DFT results

According to r²SCAN, Cr$_{3}$NiB$_{6}$ (space group Amm2) has a plasma energy of 1.87 eV, an RMS Fermi velocity of 1.64 ×10⁵ m/s, a λ × ρ$_{0}$ of 25.2 ×10⁻¹⁶ Ω m², a minimum plasma frequency of 1.48 eV, a maximum plasma energy ħω_p of 2.12 eV and a best-axis ρλ of 19.7 ×10⁻¹⁶ Ω m². According to r²SCAN, Ni$_{5}$CuGe$_{3}$ (space group P6$_{3}$/mcm) has a plasma energy of 4.21 eV, an RMS Fermi velocity of 4.17 ×10⁵ m/s, a λ × ρ$_{0}$ of 12.6 ×10⁻¹⁶ Ω m², a minimum plasma frequency of 4.10 eV, a maximum plasma energy ħω_p of 4.27 eV and a best-axis ρλ of 11.6 ×10⁻¹⁶ Ω m². At the r²SCAN level, CaRu2C2 (space group Fddd) shows a plasma energy of 2.72 eV, an RMS Fermi velocity of 4.91 ×10⁵ m/s, a λ × ρ$_{0}$ of 33.5 ×10⁻¹⁶ Ω m², a minimum plasma frequency of 2.21 eV, a maximum plasma energy ħω_p of 3.30 eV and a best-axis ρλ of 23.3 ×10⁻¹⁶ Ω m². According to r²SCAN, TaNb6Sn (space group Pm-3) has a plasma energy of 2.72 eV, an RMS Fermi velocity of 2.44 ×10⁵ m/s and a λ × ρ$_{0}$ of 17.5 ×10⁻¹⁶ Ω m². At the r²SCAN level, Ag$_{3}$Cu$_{2}$Se$_{4}$ (space group P$\bar{1}$) shows a plasma energy of 2.61 eV, an RMS Fermi velocity of 3.08 ×10⁵ m/s, a λ × ρ$_{0}$ of 24.6 ×10⁻¹⁶ Ω m², a minimum plasma frequency of 2.13 eV, a maximum plasma energy ħω_p of 3.00 eV and a best-axis ρλ of 19.5 ×10⁻¹⁶ Ω m². According to r²SCAN+rVV10, La$_{8}$As$_{3}$NS$_{3}$ (space group R$\bar{3}$m) has a plasma energy of 2.07 eV, an RMS Fermi velocity of 3.13 ×10⁵ m/s, a λ × ρ$_{0}$ of 40.2 ×10⁻¹⁶ Ω m², a minimum plasma frequency of 2.03 eV, a maximum plasma energy ħω_p of 2.08 eV and a best-axis ρλ of 39.6 ×10⁻¹⁶ Ω m². According to r²SCAN, Sr2Pd4Sn3Sb (space group P-4m2) has a plasma energy of 4.47 eV, an RMS Fermi velocity of 6.42 ×10⁵ m/s, a λ × ρ$_{0}$ of 16.5 ×10⁻¹⁶ Ω m², a minimum plasma frequency of 2.59 eV, a maximum plasma energy ħω_p of 5.15 eV and a best-axis ρλ of 12.2 ×10⁻¹⁶ Ω m². At the r²SCAN level, ScTiSe$_{3}$ (space group C2/m) shows a plasma energy of 0.53 eV, an RMS Fermi velocity of 1.37 ×10⁵ m/s, a λ × ρ$_{0}$ of 251 ×10⁻¹⁶ Ω m², a minimum plasma frequency of 0.48 eV, a maximum plasma energy ħω_p of 0.60 eV and a best-axis ρλ of 198 ×10⁻¹⁶ Ω m². According to r²SCAN, Sr$_{3}$Ni$_{2}$P$_{3}$ (space group Cmcm) has a plasma energy of 1.98 eV, an RMS Fermi velocity of 3.25 ×10⁵ m/s, a λ × ρ$_{0}$ of 45.7 ×10⁻¹⁶ Ω m², a minimum plasma frequency of 0.80 eV, a maximum plasma energy ħω_p of 3.16 eV and a best-axis ρλ of 19.7 ×10⁻¹⁶ Ω m². According to r²SCAN, Au$_{4}$ZnBi (space group P4/mmm) has a plasma energy of 6.40 eV, an RMS Fermi velocity of 10.0 ×10⁵ m/s, a λ × ρ$_{0}$ of 12.5 ×10⁻¹⁶ Ω m², a minimum plasma frequency of 6.04 eV, a maximum plasma energy ħω_p of 6.57 eV and a best-axis ρλ of 12.2 ×10⁻¹⁶ Ω m². At the r²SCAN level, LiMg$_{2}$Ag (space group Fm$\bar{3}$m) shows a plasma energy of 7.68 eV, an RMS Fermi velocity of 11.4 ×10⁵ m/s and a λ × ρ$_{0}$ of 9.68 ×10⁻¹⁶ Ω m². At the r²SCAN level, Ni$_{8}$Si$_{2}$P (space group Immm) shows a plasma energy of 3.51 eV, an RMS Fermi velocity of 3.29 ×10⁵ m/s, a λ × ρ$_{0}$ of 14.4 ×10⁻¹⁶ Ω m², a minimum plasma frequency of 2.93 eV, a maximum plasma energy ħω_p of 3.97 eV and a best-axis ρλ of 10.5 ×10⁻¹⁶ Ω m².